Simulation summary

DFT-r2SCAN predicts that P replacing S (site 5 of 6) in VWS3Te [P3m1] (1-in-18 replacement) has a DOS within ~0.4 eV of E_F of 0.253 states/eV per atom, a spin polarization ratio near the Fermi energy of -14.67 %, a net spin magnetisation per cell of 2.862 μB and a maximum spin magnetic moment on a single atom of 0.919 μB. DFT-HSE06 predicts that a (100) slab of Al2InNP2 [I-4m2] (5.6 Å thick layer) has a CBM depth below vacuum of 4.3 eV. DFT-PBEsol predicts that I replacing Te (site 1 of 2) in Y8BTe4Se3 [R-3m] (1-in-8 replacement) has a DOS within ~0.4 eV of E_F of 0.375 states/eV per atom. DFT-r2SCAN predicts that a (100) slab of AuAgFr2Cl6 [I4/mmm] (7.2 Å thick layer) has a γ_surf of 0.2 J/m2. HSE06+D3(BJ) predicts that a sheet of PbLa2I2 [P-3m1] (N = 2 layers) has a calculated E_g of 0.5 eV. OFR2 gives VNiP [P-62m] (remark: doubtful: the average over energy may be far from the value at the Fermi level itself, and can even change the other way) a DOS within ~0.4 eV of E_F of 0.901 states/eV per atom. PET-OMat-S (machine-learned potential) gives Pd2Ni2CuRh [I4mm] an isotropic aggregate V_S of 2.541 km s⁻¹ and a Debye temperature (elastic) of 359.4 K. vdW-DF3-opt1 predicts that Al2CoTi2 [I4mm] has a DOS within ~0.4 eV of E_F of 0.825 states/eV per atom. DFT-HSE06 predicts that Al2TaNbO8 [Cm] has a calculated largest eigenvalue gap in the neighborhood of the Fermi level of 5.232 eV and a calculated energy gap between occupied and unoccupied states of 5.232 eV. DFT (LDA) predicts that Mo replacing Fe in Ir3Fe [Pm-3m] (doped with 25% molybdenum) has a DOS within ~0.4 eV of E_F of 1.087 states/eV per atom, a spin polarization ratio near the Fermi energy of 7.68 %, a net spin magnetisation per cell of 8.626 μB and a maximum spin magnetic moment on a single atom of 2.479 μB. PET-OMat-S (machine-learned potential) predicts that Pd replacing In in chalcopyrite copper indium disulfide (1-in-8 replacement) has a substitution energy of 1.5 eV. DFT (LDA) predicts that the (100) surface of Cd5S4Se [I-4] (18.6 Å film) has a CBM depth below vacuum of 5.3 eV. SevenNet-l3i5 (machine-learned potential) predicts that Al replacing Zn (site 3 of 3) in InZn3ScO6 [R3m] (1-in-9 replacement) has a substitution energy of -2.9 eV. DFT (LDA) predicts that a (100) slab of AlTi2 [Pnma] (10.2 Å thick layer) (remark: doubtful: it includes the strain energy of another functional's geometry) has a γ_surf of 2.2 J/m2. vdW-DF-C09 gives TaTi2ZrGe2 [P4mm] a DOS within ~0.4 eV of E_F of 0.702 states/eV per atom. DFT-r2SCAN predicts that Cl replacing P (site 3 of 4) in beta-zinc diphosphide [P2_1/c] (1-in-16 replacement) has a unit cell dimension a of 8.582 Å, a cell parameter along the b axis of 7.358 Å, a cell length c of 7.633 Å, an avg. dopant–NN distance (4 neighbors) of 2.741 Å and a relative change in volume per atom of 0.244 %.